DFT results

Formula & System & Functional & Remark & Result \\
\hline
amorphous Ga₂O₃ & O atom (bonded to 3 Ga at 1.85 to 1.93 Å) (the lower in coupling of 2 such), quenched structure 6, no defects & r2SCAN & such values missed their lab check; a learned potential made the glass & quadrupole coupling C_Q of ¹⁷O 4.57 MHz; field-gradient asymmetry η 0.39 \\
amorphous In-Ga-Zn-O (In:Ga:Zn = 2:1:2) & O atom (bonded to 2 In and 2 Zn at 2.03 to 2.13 Å), quenched structure 6, no defects & HSE06 on r2SCAN geometries & such values missed their lab check; a learned potential made the glass; the sign means little, as η is near 1 & quadrupole coupling C_Q of ¹⁷O -2.95 MHz \\
amorphous In2O3 & O atom (bonded to 4 In at 2.09 to 2.23 Å), defect-free, quenched sample 7 & r2SCAN & such values missed their lab check; a learned potential made the glass & quadrupole coupling C_Q of ¹⁷O -2.50 MHz; field-gradient asymmetry η 0.87 \\
amorphous In-Ga-Zn oxide (In:Ga:Zn = 1:1:2) & O atom (bonded to 2 In and 1 Zn; to 2 In and 2 Zn without the defect; 2.23 Å from the defect) at an O vacancy (charge +2; the missing O was bonded to 2 In and 1 Ga; nearest metals In at 2.3 Å, In at 2.3 Å, Ga at 3.2 Å, Ga at 3.3 Å and Ga at 3.3 Å) & r2SCAN & such values missed their lab check; a learned potential made the glass; includes a lasting rearrangement of the glass & quadrupole coupling C_Q of ¹⁷O 6.37 MHz; field-gradient asymmetry η 0.67 \\
amorphous gallium-zinc oxide (1:2 Ga:Zn) & O atom (bonded to 2 Ga and 1 Zn at 1.83 to 1.92 Å), quenched structure 3, no defects & HSE06 on r2SCAN geometries & such values missed their lab check; a learned potential made the glass & quadrupole coupling C_Q of ¹⁷O 4.40 MHz \\
amorphous indium-gallium oxide (1:5 In:Ga) & O atom (neighbours Ga at 1.75 Å (which has 4 O), Ga at 1.76 Å (4 O); 1.56 Å from the defect) at an O vacancy (charge +2; the missing O was bonded to 2 Ga; nearest metals Ga at 2.7 Å, Ga at 2.7 Å, Ga at 2.9 Å, Ga at 2.9 Å and Ga at 3.4 Å) & LAK on r2SCAN geometries & such values missed their lab check; a learned potential made the glass; includes a lasting rearrangement of the glass & quadrupole coupling C_Q of ¹⁷O 4.61 MHz; field-gradient asymmetry η 0.55 \\
amorphous In-Ga-Zn-O (In:Ga:Zn = 3:1:2) & O atom (neighbours Ga at 1.89 Å (which has 4 O), In at 2.10 Å (5 O), In at 2.18 Å (6 O), In at 2.33 Å (5 O); 2.7 Å from the defect) at interstitial H (charge -1; as H on metal; nearest metals In at 1.9 Å, In at 2.0 Å, Zn at 2.3 Å, Zn at 2.8 Å and In at 3.2 Å) & LAK on r2SCAN geometries & such values missed their lab check; a learned potential made the glass; usually not the lowest form at this charge & quadrupole coupling C_Q of ¹⁷O 2.56 MHz; field-gradient asymmetry η 0.89 \\
amorphous In-Ga-Zn oxide (In:Ga:Zn = 1:4:1) & O atom (bonded to 2 Ga and 1 Zn; 3.72 Å from the defect) at interstitial H (charge -1; as a hydroxyl; nearest metals Zn at 2.4 Å, Ga at 2.4 Å, Ga at 2.4 Å, Ga at 2.5 Å and Ga at 2.7 Å) & LAK on r2SCAN geometries & such values missed their lab check; a learned potential made the glass; metals trap two of the electrons, and in HSE06 such forms are almost never as stable as charge +1; includes a lasting rearrangement of the glass & quadrupole coupling C_Q of ¹⁷O 4.48 MHz \\
amorphous InGaZnO₄ quenched at 3 K/ps & O atom (bonded to 2 In, 1 Ga and 1 Zn; 3.08 Å from the defect) at an O vacancy with one H 2.3 Å away (charge -1; as H on metal; the missing O was bonded to 2 In and 1 Ga; the metals nearest to the vacant site are Ga at 1.4 Å, In at 1.8 Å, In at 2.2 Å, Ga at 3.3 Å and Zn at 3.5 Å) & HSE06 on r2SCAN geometries & such values missed their lab check; a learned potential made the glass; metals trap two of the electrons, and in HSE06 such forms are almost never as stable as charge +1 & quadrupole coupling C_Q of ¹⁷O 2.74 MHz \\
amorphous indium-zinc oxide (1:2 In:Zn) & O atom (bonded to 1 In and 3 Zn; 3.18 Å from the defect) at an O vacancy (charge +2; the missing O was bonded to 2 In and 2 Zn; nearest metals Zn at 2.2 Å, Zn at 2.7 Å, In at 2.8 Å, In at 3.0 Å and Zn at 3.1 Å) & LAK on r2SCAN geometries & such values missed their lab check; a learned potential made the glass & quadrupole coupling C_Q of ¹⁷O -2.68 MHz \\
amorphous indium-gallium oxide (3:1 In:Ga) & O atom (of a hydroxyl; neighbours Ga at 2.08 Å (which has 6 O), In at 2.14 Å (5 O), Ga at 2.16 Å (5 O); H at 0.992 Å; 0.99 Å from the defect) at interstitial H (charge +1; as a hydroxyl; nearest metals In at 2.6 Å, Ga at 2.6 Å, Ga at 2.7 Å, In at 2.9 Å and In at 2.9 Å) & r2SCAN & such values missed their lab check; a learned potential made the glass & quadrupole coupling C_Q of ¹⁷O -4.79 MHz; field-gradient asymmetry η 0.44 \\
amorphous In-Ga-Zn oxide (In:Ga:Zn = 3:2:1) & O atom (bonded to 2 In and 2 Ga; to 2 In and 1 Ga without the defect; 3.15 Å from the defect) at interstitial H (charge -1; as a hydroxyl; nearest metals In at 2.6 Å, In at 2.6 Å, Ga at 2.7 Å, In at 2.7 Å and Ga at 3.0 Å) & LAK on r2SCAN geometries & such values missed their lab check; a learned potential made the glass; it may ionize in a larger cell; metals trap two of the electrons, and in HSE06 such forms are almost never as stable as charge +1 & quadrupole coupling C_Q of ¹⁷O -2.21 MHz \\
amorphous indium-zinc oxide (1:1 In:Zn) & O atom (bonded to 3 In and 1 Zn; 3.58 Å from the defect) at an O vacancy with one H 2.3 Å away (charge -1; as H on metal; the missing O was bonded to 1 In and 3 Zn; the metals nearest to the vacant site are In at 1.5 Å, Zn at 1.7 Å, Zn at 1.9 Å, Zn at 2.4 Å and Zn at 3.4 Å) & LAK on r2SCAN geometries & such values missed their lab check; a learned potential made the glass; it may ionize in a larger cell; metals trap two of the electrons, and in HSE06 such forms are almost never as stable as charge +1 & quadrupole coupling C_Q of ¹⁷O 2.37 MHz \\
amorphous gallium-zinc oxide (2:1 Ga:Zn) & O atom (bonded to 3 Ga; 3.63 Å from the defect) at an O vacancy (charge +2; the missing O was bonded to 2 Ga and 1 Zn; nearest metals Zn at 2.2 Å, Ga at 2.9 Å, Ga at 3.4 Å, Ga at 3.4 Å and Zn at 3.4 Å) & HSE06 on r2SCAN geometries & such values missed their lab check; a learned potential made the glass; includes a lasting rearrangement of the glass & quadrupole coupling C_Q of ¹⁷O 6.15 MHz \\
amorphous In-Ga-Zn-O (In:Ga:Zn = 2:3:1) & O atom (bonded to 1 Ga and 2 Zn; 2.91 Å from the defect) at interstitial H (charge -1; as H on metal; nearest metals In at 1.7 Å, Zn at 2.7 Å, Zn at 2.9 Å, Ga at 3.3 Å and Ga at 3.8 Å) & HSE06 on r2SCAN geometries & such values missed their lab check; a learned potential made the glass; usually not the lowest form at this charge; includes a lasting rearrangement of the glass & quadrupole coupling C_Q of ¹⁷O 3.85 MHz \\
amorphous gallium-zinc oxide (1:1 Ga:Zn) & O atom (bonded to 3 Ga and 1 Zn; 3.14 Å from the defect) at an O vacancy holding one H (charge -1; as H on metal; the missing O was bonded to 2 Ga and 1 Zn; nearest metals Ga at 1.2 Å, Ga at 1.7 Å, Zn at 2.7 Å, Ga at 3.5 Å and Zn at 3.6 Å) & LAK on r2SCAN geometries & such values missed their lab check; a learned potential made the glass; metals trap two of the electrons; the sign means little, as η is near 1 & quadrupole coupling C_Q of ¹⁷O 3.50 MHz \\
amorphous indium-zinc oxide (5:1 In:Zn) & O atom (bonded to 3 In; to 4 In without the defect; 2.33 Å from the defect) at an O vacancy (charge +2; the missing O was bonded to 4 In; nearest metals In at 2.2 Å, In at 2.2 Å, In at 2.4 Å, In at 2.4 Å and In at 3.0 Å) & HSE06 on r2SCAN geometries & such values missed their lab check; a learned potential made the glass & quadrupole coupling C_Q of ¹⁷O 2.97 MHz \\
amorphous In-Ga-Zn-O (In:Ga:Zn = 5:1:3) & O atom (bonded to 2 In and 2 Zn; 3.62 Å from the defect) at an O vacancy (charge 0; the missing O was bonded to 2 In, 1 Ga and 1 Zn; nearest metals In at 1.7 Å, In at 1.9 Å, Zn at 2.6 Å, Ga at 3.2 Å and Ga at 3.3 Å) & r2SCAN & such values missed their lab check; a learned potential made the glass & quadrupole coupling C_Q of ¹⁷O 2.76 MHz; field-gradient asymmetry η 0.77 \\
amorphous In-Ga-Zn-O (In:Ga:Zn = 10:1:1) & O atom (bonded to 2 In and 1 Ga; 3.47 Å from the defect) at an O vacancy holding one H (charge -1; as H on metal; the missing O was bonded to 3 In and 1 Ga; nearest metals In at 1.8 Å, Ga at 1.9 Å, In at 2.4 Å, In at 2.8 Å and In at 3.4 Å) & r2SCAN & such values missed their lab check; a learned potential made the glass; it may ionize in a larger cell; metals trap two of the electrons, and in HSE06 such forms are almost never as stable as charge +1 & quadrupole coupling C_Q of ¹⁷O 3.90 MHz; field-gradient asymmetry η 0.51 \\
amorphous In-Ga-Zn oxide (In:Ga:Zn = 3:1:1) & O atom (bonded to 3 In; 3.56 Å from the defect) at interstitial H (charge +1; as a hydroxyl; nearest metals Zn at 2.3 Å, Zn at 2.5 Å, In at 2.6 Å, In at 2.8 Å and In at 2.8 Å) & LAK on r2SCAN geometries & such values missed their lab check; a learned potential made the glass; includes a lasting rearrangement of the glass & quadrupole coupling C_Q of ¹⁷O 4.56 MHz \\
amorphous In-Ga-Zn-O (In:Ga:Zn = 1:2:1) & O atom (bonded to 3 Ga; 2.69 Å from the defect) at an O vacancy holding one H (charge -1; as H on metal; the missing O was bonded to 2 Ga and 1 Zn; nearest metals Ga at 1.4 Å, Ga at 2.1 Å, Zn at 2.6 Å, Ga at 2.9 Å and Ga at 3.1 Å) & HSE06 on r2SCAN geometries & such values missed their lab check; a learned potential made the glass; it may ionize in a larger cell; metals trap two of the electrons, and in HSE06 such forms are almost never as stable as charge +1 & quadrupole coupling C_Q of ¹⁷O 6.43 MHz \\
amorphous indium-zinc oxide (1:3 In:Zn) & O atom (bonded to 1 In and 3 Zn; 2.83 Å from the defect) at interstitial H (charge -1; as H on metal; nearest metals Zn at 1.7 Å, Zn at 1.8 Å, Zn at 2.4 Å, Zn at 3.0 Å and Zn at 3.3 Å) & r2SCAN & such values missed their lab check; a learned potential made the glass; it may ionize in a larger cell; usually not the lowest form at this charge & quadrupole coupling C_Q of ¹⁷O -1.67 MHz; field-gradient asymmetry η 0.67 \\
amorphous In-Ga-Zn-O (In:Ga:Zn = 1:1:4) & O atom (of a hydroxyl; neighbours Zn at 2.03 Å (which has 5 O), Zn at 2.06 Å (4 O), In at 2.33 Å (6 O); H at 0.997 Å; 1.0 Å from the defect) at interstitial H (charge +1; as a hydroxyl; nearest metals Zn at 2.4 Å, In at 2.5 Å, Zn at 2.5 Å, In at 2.6 Å and Zn at 2.7 Å) & HSE06 on r2SCAN geometries & such values missed their lab check; a learned potential made the glass; includes a lasting rearrangement of the glass & quadrupole coupling C_Q of ¹⁷O -4.80 MHz; field-gradient asymmetry η 0.67 \\
amorphous indium-gallium oxide (2:1 In:Ga) & O atom (bonded to 3 In and 1 Ga; 3.99 Å from the defect) at interstitial H (charge +1; as a hydroxyl; nearest metals In at 2.3 Å, In at 2.5 Å, In at 2.8 Å, In at 2.8 Å and In at 2.8 Å) & r2SCAN & such values missed their lab check; a learned potential made the glass & quadrupole coupling C_Q of ¹⁷O -1.96 MHz; field-gradient asymmetry η 0.53 \\
amorphous indium-zinc oxide (2:1 In:Zn) & O atom (bonded to 3 In and 1 Zn; 3.27 Å from the defect) at interstitial H (charge -1; as a hydroxyl; nearest metals Zn at 2.5 Å, Zn at 2.6 Å, In at 2.7 Å, In at 2.8 Å and In at 2.9 Å) & r2SCAN & such values missed their lab check; a learned potential made the glass; metals trap two of the electrons, and in HSE06 such forms are almost never as stable as charge +1; includes a lasting rearrangement of the glass; the sign means little, as η is near 1 & quadrupole coupling C_Q of ¹⁷O -1.65 MHz; field-gradient asymmetry η 0.96 \\
amorphous In-Ga oxide (In:Ga = 1:1) & O atom (bonded to 2 In and 1 Ga; 2.74 Å from the defect) at an O vacancy with one H 4.3 Å away (charge -1; as H on metal; the missing O was bonded to 1 In and 2 Ga; the metals nearest to the vacant site are Ga at 1.6 Å, Ga at 1.7 Å, In at 1.8 Å, Ga at 2.7 Å and Ga at 4.2 Å) & LAK on r2SCAN geometries & such values missed their lab check; a learned potential made the glass; metals trap two of the electrons, and in HSE06 such forms are almost never as stable as charge +1 & quadrupole coupling C_Q of ¹⁷O 3.99 MHz \\
amorphous In-Ga-Zn-O (In:Ga:Zn = 2:1:3) & O atom (bonded to 2 In and 1 Ga; to 3 In and 1 Ga without the defect; 3.59 Å from the defect) at an O vacancy holding two H (charge +2; as one H on metal and a hydroxyl; the missing O was bonded to 1 Ga and 3 Zn; nearest metals Zn at 1.9 Å, Zn at 2.0 Å, Zn at 2.3 Å, Ga at 3.1 Å and Zn at 3.4 Å) & HSE06 on r2SCAN geometries & such values missed their lab check; a learned potential made the glass; the sign means little, as η is near 1 & quadrupole coupling C_Q of ¹⁷O 4.73 MHz \\
amorphous In-Ga-Zn oxide (In:Ga:Zn = 1:3:2) & O atom (bonded to 1 Ga and 2 Zn at 1.85 to 1.95 Å), defect-free, quenched sample 8 & r2SCAN & such values missed their lab check; a learned potential made the glass & quadrupole coupling C_Q of ¹⁷O 4.48 MHz; field-gradient asymmetry η 0.35 \\
amorphous gallium-zinc oxide (5:1 Ga:Zn) & O atom (bonded to 2 Ga and 1 Zn; 2.92 Å from the defect) at interstitial H (charge -1; as a hydroxyl; nearest metals Ga at 2.4 Å, Ga at 2.5 Å, Ga at 2.5 Å, Ga at 2.6 Å and Zn at 2.6 Å) & r2SCAN & such values missed their lab check; a learned potential made the glass; metals trap two of the electrons; includes a lasting rearrangement of the glass & quadrupole coupling C_Q of ¹⁷O 4.93 MHz; field-gradient asymmetry η 0.43 \\
amorphous In-Ga-Zn-O (In:Ga:Zn = 5:1:6) & O atom (bonded to 2 In and 2 Zn; 2.91 Å from the defect) at an O vacancy holding one H (charge -1; as H on metal; the missing O was bonded to 4 In; nearest metals In at 1.5 Å, In at 2.1 Å, In at 2.2 Å, In at 2.5 Å and Zn at 3.7 Å) & LAK on r2SCAN geometries & such values missed their lab check; a learned potential made the glass; it may ionize in a larger cell; metals trap two of the electrons, and in HSE06 such forms are almost never as stable as charge +1 & quadrupole coupling C_Q of ¹⁷O -2.82 MHz \\
amorphous gallium-zinc oxide (1:5 Ga:Zn) & O atom (bonded to 1 Ga and 3 Zn; 3.32 Å from the defect) at interstitial H (charge -1; as H on metal; nearest metals Zn at 1.6 Å, Zn at 1.7 Å, Zn at 2.7 Å, Zn at 2.9 Å and Zn at 3.0 Å) & LAK on r2SCAN geometries & such values missed their lab check; a learned potential made the glass; usually not the lowest form at this charge; includes a lasting rearrangement of the glass & quadrupole coupling C_Q of ¹⁷O -2.74 MHz \\